{"formula": "CsNa₂VSe₄", "sg": "I4̄2m, #121", "xc": "hybrid DFT (HSE06)", "cell volume per atom [A^3/atom]": 32}